First-principles data

We ran r2SCAN+rVV10 on the reaction Si-O + HCl → Si-Cl + H-O of one molecule with one Si-O bond in glassy Zn₂SiO₄ (at one 1.65 Å bond picked for a low transition state, with the attacked Si bonded to 4 O, and the leaving O to 1 Si and 3 Zn at angles of 89°, 121° and 123° to the bond) (remark: this method missed its lab check on reaction energies; a learned potential made the glass; other bonds change too; the search is unsure in glasses with a metal; the molecule splits at another bond first; the attacked bond doesn't fully break) and found that its G(products) − G(reactants) at 25 °C with each gas at 1 bar is 1.29 eV, its G(products) − G(reactants) at 400 °C with each gas at 1 bar is 1.89 eV and its G(products) − G(reactants) at 900 °C with each gas at 1 bar is 2.68 eV.
When Sn in place of one Ti atom in the top plane of the Si/Ti-terminated C54-TiSi2(131) surface (axes a < b < c) is calculated with r2SCAN+rVV10 on rescaled rev-vdW-DF2 geometries (remark: the same calculation in rev-vdW-DF2 missed its lab check on pure metals), the substitutional defect formation energy with chemical potentials from solid α-Sn and solid Ti is 1.20 eV and the energy change on moving the impurity to this site from an equivalent site 4.6 Å below the surface is -3.19 eV.
We ran r2SCAN+rVV10 on rescaled rev-vdW-DF2 geometries on substitutional Nb at a site 4.6 Å below the Mo(100) surface (remark: the same calculation in rev-vdW-DF2 missed its lab check on pure metals) and found that its substitution energy of Nb for Mo relative to bulk Nb and bulk Mo is -0.22 eV.
We ran r2SCAN on O-site N with added F close to the a-HfO₂/a-In₂O₃ interface (2.3 Å into the amorphous In2O3 from interface 1) (remark: one site in one model; a metastable level in HSE06; the glass itself may hold the carrier; includes a wider rearrangement of the stack; an unsure charge correction; its depth differs with its charge; the same calculation in HSE06 missed its lab check) and found that its defect level (+6/+5) above EV of a-In₂O₃ is 0.71 eV.
We ran HSE06 (partly with r2SCAN force constants) + T-matrix and Boltzmann transport on Mg on Sn's site in rutile SnO2 in P42/mnm (charge -1, 1 unpaired electron, no free-carrier scattering, 1e20 defects/cm³, averaged over directions) (remark: the same calculation in r2SCAN missed its lab check on dopants that give free carriers; the defect's scattering is probably a little low; leaves out scattering by the defect's spin or reorientation; the change in the bonds probably reaches beyond the atoms calculated) and found that its LTC at 300 K with the defect modelled solely by changes in interatomic force constants is 31.0 W/mK.
When a bilayer of GaSe-type Ga2SeTe (Se-Ga-Ga-Te from the bottom) on ZrSe2 sliding from AbC AccA to AbC BaaB stacking (sites lettered from the bottom, anions in capitals, strained to a common lattice) is calculated with optB86b-vdW (remark: not checked against measurements), the lattice constant is 3.848 Å.
When Si/graphene (one Si atom, pristine free-standing sheet) (where it lands) is calculated with HSE06-D3(BJ) on r2SCAN+rVV10 geometries, the net spin magnetisation is 2 μB.
We ran harmonic transition-state theory on RPBE//rev-vdW-DF2 on the reaction Zr(cyclo[CCHCHCHCH])(CH3)2(Cp)* → Zr(CH3)2(Cp)* + cyclo[CCHCHCHCH]* on Si-terminated ZrSi2(021) (axes c < a < b) (remark: the path may rise further; only an estimate, as no saddle converged) and found that its base-10 logarithm of the forward reaction rate constant in s⁻¹ at 200 °C is 0.5, its base-10 logarithm of the forward reaction rate constant in s⁻¹ at 300 °C is 2.8, its base-10 logarithm of the forward reaction rate constant in s⁻¹ at 400 °C is 4.5 and its log10(k_rev/s⁻¹) at 300 °C, per site at unit coverages is 1.6.